Calculated properties

When Ca2LuTaO6 in P21/c is calculated with r²SCAN, the average Bader volume of Ca is 11.8 Å³, the average Bader volume of Lu is 11.5 Å³, the average Bader volume of Ta is 8.9 Å³ and the average Bader volume of O is 14.0 Å³.